Calculated properties

compound; space group; case; theory; peak relaxation-time-normalized power factor at 300 K [×10¹⁰ W/(m K² s)]; peak relaxation-time-normalized power factor at 600 K [×10¹⁰ W/(m K² s)]; peak relaxation-time-normalized power factor at 900 K [×10¹⁰ W/(m K² s)]
CaHfGeO5; C2/c; n-type carriers; HSE06 + SOC; 2.7; 7.5; 13